DFT results

When Rh4ScMg (F-43m) is calculated with BEEF-vdW, the density of states within about 0.4 eV of the Fermi level is 0.919 states/eV per atom. We ran vdW-DF-cx on TaTiCN (R3m) and found that its density of states within about 0.4 eV of the Fermi level is 0.330 states/eV per atom. We ran PBEsol on the neutral point defect Ag_Sc (4-fold site) in AgSc6Te2 (P-62m) (27-atom cell) and found that its density of states within about 0.4 eV of the Fermi level is 1.029 states/eV per atom. We ran HSE06 on Ir substituting for Au in Au (Fm-3m) (1 in 27) (remark: doubtful) and found that its density of states within about 0.4 eV of the Fermi level is 0.214 states/eV per atom. When a neutral C vacancy (next to 2 Ti, 3 V and 1 Zr) in ZrTi2V3C6 (P-1) (24-atom cell) is calculated with HSE06, the density of states within about 0.4 eV of the Fermi level is 0.314 states/eV per atom. When Cr2NiAg2Se6 (C2/m) is calculated with r²SCAN, the density of states within about 0.4 eV of the Fermi level is 0.265 states/eV per atom and the largest spin moment on one atom is 2.982 μB. We ran r²SCAN on B substituting for C (site 2 of 4) in Nb2W5C7 (P-6m2) (4.76% B) and found that its density of states within about 0.4 eV of the Fermi level is 0.386 states/eV per atom. We ran SCAN on the neutral point defect V_Al in AlRuZr (P31m) (27-atom cell) and found that its density of states within about 0.4 eV of the Fermi level is 0.644 states/eV per atom.